{"formula": "Nb2SSeTe2", "sg": "P3m1, no. 156", "case": "P3m1-type order, 20% pairs of dissimilar atoms", "xc": "r2SCAN meta-GGA", "remark": "doubtful: it includes the strain energy of another functional's geometry", "energy relative to the P3m1 order with 0% unlike pairs [meV/atom]": -0.606}
{"formula": "WMo2S2Se2Te2", "sg": "P3m1, no. 156", "case": "P3m1-type order, 8% pairs of dissimilar atoms", "xc": "HSE06 hybrid DFT", "remark": "doubtful: it includes the strain energy of another functional's geometry", "energy relative to the P3m1 order with 0% unlike pairs [meV/atom]": -1.229}